Calculated properties

C₈H₈Cl₂CoN₄S₂ [C2/c] was studied in r2SCAN+rVV10, where its mean Bader charge (Co) equals 1.23 e, its mean Bader charge (C) equals 0.43 e, its mean Bader charge (N) equals -1.33 e, its mean Bader charge (H) equals 0.24 e, its mean Bader charge (S) equals 0.04 e and its mean Bader charge (Cl) equals -0.69 e.

Within r2SCAN meta-GGA, Ti2RhGa [F-43m] is found to have a mean Bader charge (Ti) of 1.05 e, a mean Bader charge (Rh) of -1.66 e and a mean Bader charge (Ga) of -0.44 e.

Within r2SCAN meta-GGA, V₃W₃Al₂ [R32] is found to have a mean Bader charge (V) of 0.67 e, a mean Bader charge (W) of -1.41 e and a mean Bader charge (Al) of 1.10 e.

Within r2SCAN+rVV10, C₁₂H₁₆Br₂CuN₈ [C2/c] is found to have a mean Bader charge (Cu) of 1.12 e, a mean Bader charge (C) of 0.62 e, a mean Bader charge (N) of -1.33 e, a mean Bader charge (H) of 0.22 e and a mean Bader charge (Br) of -0.74 e.

Ra₂CuBr₆ [P2₁/c] was studied in r2SCAN+U+rVV10, where its mean Bader charge (Ra) equals 1.61 e, its mean Bader charge (Cu) equals 0.82 e and its mean Bader charge (Br) equals -0.67 e.

Within r2SCAN meta-GGA, LaPdPt₂Ga₂ [Cmmm] is found to have a mean Bader charge (La) of 1.67 e, a mean Bader charge (Pd) of -0.57 e, a mean Bader charge (Pt) of -1.03 e and a mean Bader charge (Ga) of 0.48 e.

Within r2SCAN+rVV10, C₁₈S₂F₁₀ [P1̄] is found to have a mean Bader charge (C) of 0.33 e, a mean Bader charge (S) of 0.36 e and a mean Bader charge (F) of -0.67 e.

Within r2SCAN+rVV10, Cs₃FeSe₃ [Cmce] is found to have a mean Bader charge (Cs) of 0.77 e, a mean Bader charge (Fe) of 1.03 e and a mean Bader charge (Se) of -1.12 e.

TiRh2Pd [P4/mmm] was studied in r2SCAN meta-GGA, where its mean Bader charge (Ti) equals 1.56 e, its mean Bader charge (Rh) equals -0.52 e and its mean Bader charge (Pd) equals -0.51 e.

Within r2SCAN meta-GGA, Pd₆ZnSb [P4/mmm] is found to have a mean Bader charge (Pd) of -0.21 e, a mean Bader charge (Zn) of 0.56 e and a mean Bader charge (Sb) of 0.71 e.

cerium phosphide [Fm3̄m] was studied in r2SCAN+rVV10, where its mean Bader charge (Ce) equals 1.67 e and its mean Bader charge (P) equals -1.67 e.

Within r2SCAN meta-GGA, YPd₈ [I4/mmm] is found to have a mean Bader charge (Y) of 1.74 e and a mean Bader charge (Pd) of -0.22 e.